Calculated properties

the thermal ALD process Ti(N(CH3)2)4 → SiH3Cl for Ti5Si3 on Ti5Si3(0001) with mixed Si/Ti termination (doses: 10 Pa for 2 s then 100 Pa for 10 s, with 5 s purges) was studied in a mean-field microkinetic model on RPBE//rev-vdW-DF2 (worse than guessing on published processes) (remark: this model missed its lab check; the model has no sink for the precursor's carbon, so any that stays limits growth; no growth of Ti5Si3; that may be false, as this functional puts deposition too far uphill), where its net Si GPC at 400 °C equals 0.00 atoms/nm² and its net Ti GPC at 400 °C equals 0.00 atoms/nm².
Within a mean-field microkinetic model on RPBE//rev-vdW-DF2 (worse than guessing on published processes), Ti(CH3CH(CH3)O)4/SiH2Cl2 thermal ALD of TiSi2 on Si-terminated C49-TiSi2(021) (a < c < b setting) (doses: 10 Pa for 2 s then 100 Pa for 10 s, with 5 s purges) (remark: this model missed its lab check; growth from the precursor alone may be false; the model has no sink for the precursor's carbon, so any that stays limits growth; some by-products' volatility is assumed; no growth of TiSi2; that may be false, as this functional puts deposition too far uphill) is found to have a net Si GPC at 100 °C of 0.00 atoms/nm², a net Ti GPC at 100 °C of 0.00 atoms/nm², a net Si GPC at 200 °C of 0.00 atoms/nm², a net Ti GPC at 200 °C of 0.00 atoms/nm², a net Si GPC at 300 °C of 0.00 atoms/nm² and a net Ti GPC at 300 °C of 0.00 atoms/nm².